Computed values

Within PET-OMat-S (machine-learned potential), CoRuTa$_4$ (I422) is found to have a mean atomic volume of 16.5 Å³/atom.